Simulation summary

When a gold-for-platinum substitution (Au_{Pt}) in HfIrPtNi [Pmmm, No. 47] (1 in 8) is calculated with r2SCAN, the density of states N(E) averaged over approximately EF ± 0.4 eV is 0.453 states/eV per atom, the DOS spin polarization near EF is -39.23 %, the cell spin magnetic moment is 4.433 μ_B and the highest spin moment of any atom is 0.466 μ_B.